Calculated properties

[DFT-PBEsol] Li2ZrSO6 in No. 146 (remark: doubtful): harmonic mean of the directional hole effective masses = 2.199 m0
[DFT-PBE] La2AlLuO6 in Pm, +1.6% biaxial strain in the (001) plane: energy difference ΔE with respect to the unstrained lattice = 2.331 meV atom⁻¹, average in-plane stress (tensile positive) = 1.001 GPa
[DFT-r2SCAN] Sr2N in No. 166, +2.4% uniaxial strain along [0001]: density of electronic states g(E) within roughly 0.2 eV on either side of the Fermi level = 0.275 states/eV per atom, ⟨vF⟩ = 5.386 10⁵ m/s, energy difference ΔE with respect to the unstrained lattice = 2.291 meV atom⁻¹, applied uniaxial stress (σ > 0 for tension) = 1.018 GPa
[DFT-r2SCAN] Cd3MnTe4 in Pmm2, +3% biaxial strain in the (001) plane: volume per atom = 35 Å3/atom